First-principles data

DD-PBE0 on HSE06 geometries predicts that a substitutional B impurity adjacent to a substitutional Pt impurity in Si-I (charge 0, spin 1/2, about C3v symmetry, nucleus: Si with 4 Si at 2.35 to 2.38 Å, 7.83 Å from the atom with the most spin, mean of 3 alike) (remark: the isotropic part lacks core polarization) has an isotropic ²⁹Si hyperfine coupling a of -4.73 MHz and an axial ²⁹Si hyperfine coupling b (A∥ = a + 2b) of -1.31 MHz. DFT-HSE06 predicts that an As substitutional on Si adjacent to a N substitutional on O in α-quartz SiO2 [P3221, #154] (charge -1, spin 1/2, about C1 symmetry, nucleus: Si with 4 O at 1.61 to 1.62 Å, 3.14 Å from the atom with the most spin) (remark: this charge is never the stable one; the isotropic part lacks core polarization) has an isotropic ²⁹Si hyperfine coupling a of -24.2 MHz and an axial ²⁹Si hyperfine coupling b (A∥ = a + 2b) of -1.35 MHz. DD-PBE0 on HSE06 geometries gives a B substitutional on Si adjacent to O at an interstitial site in 4H-SiC [P63mc, #186] (4H polytype, charge 0, spin 1/2, on the hexagonal site of Si, about C1 symmetry, nucleus: Si with 4 C at 1.87 to 1.89 Å, 4.52 Å from the atom with the most spin) (remark: the isotropic part lacks core polarization) an isotropic ²⁹Si hyperfine coupling a of -10.5 MHz and an axial ²⁹Si hyperfine coupling b (A∥ = a + 2b) of -1.62 MHz. r2SCAN on HSE06 geometries gives an O vacancy adjacent to an O vacancy in tetragonal HfSiO4 [I41/amd, #141] (charge -3, spin 1/2, about C1 symmetry, nucleus: Si with 3 O at 1.71 to 1.75 Å, 2.66 Å from the atom with the most spin) (remark: the isotropic part lacks core polarization) an isotropic ²⁹Si hyperfine coupling a of 46.4 MHz and an axial ²⁹Si hyperfine coupling b (A∥ = a + 2b) of -10.6 MHz. DFT-HSE06 gives a P substitutional on N in β-Si3N4 (charge +1, spin 1/2, on the N site with 3 Si at a mean 1.73 Å, about C3h symmetry, nucleus: Si with 4 N at 1.73 to 1.76 Å, 3.38 Å from the atom with the most spin, mean of 6 alike) (remark: this charge is never the stable one; the isotropic part lacks core polarization) an isotropic ²⁹Si hyperfine coupling a of 2.84 MHz and an axial ²⁹Si hyperfine coupling b (A∥ = a + 2b) of -0.51 MHz. DFT-HSE06 gives an O vacancy adjacent to H at an interstitial site in sinoite (Si2N2O) (charge -2, spin 1/2, about C1 symmetry, nucleus: Si with 3 N at 1.79 to 1.83 Å and 1 Si at 2.29 Å, 2.29 Å from the atom with the most spin) (remark: the isotropic part lacks core polarization) an isotropic ²⁹Si hyperfine coupling a of -120 MHz and an axial ²⁹Si hyperfine coupling b (A∥ = a + 2b) of -19.5 MHz.